Simulation summary

DyMnO3 (P63cm) was studied in DFT-r2SCAN (remark: 4f moments left out), where its net moment per magnetic atom from an unconstrained noncollinear calculation equals 0.00 Bohr magnetons and its magnetization allowing for noncollinear spins equals 0.00 T.